DFT results

MgCdZnO3 (magnesium cadmium zinc oxide) in P1, N incorporated on the O sublattice (next to 1 Cd and 3 Mg), on 1 of 12 sublattice sites | DFT-PBEsol | a-axis lattice constant 3.374 Å | unit-cell parameter b 5.362 Å | c-axis lattice parameter 8.990 Å | ⟨dNN⟩ (dopant site, 4-fold coordination) 2.111 Å | volumetric strain based on volume per atom 0.562 %
TaP in P-6m2, (11-20) surface, 13.1 Å film | DFT-PBEsol | density of states within about 0.2 eV of the Fermi energy 0.419 states/eV per atom